When the recoil ejection of Si from the surface of Si(100)-(2×1), with one H on each dimer atom (kick along the outward normal to the Si atom, which has 4 Si-Si bonds to the surface and lies 2.61 Å below the highest atom, 1.18 nm² cell at 0 K) is calculated with r2SCAN+rVV10 on r2SCAN geometries (remark: the same calculation in r2SCAN missed its lab check on differences between elements' cohesive energies), the single-point removal energy of neutral Si with no geometry optimization is 9.26 eV.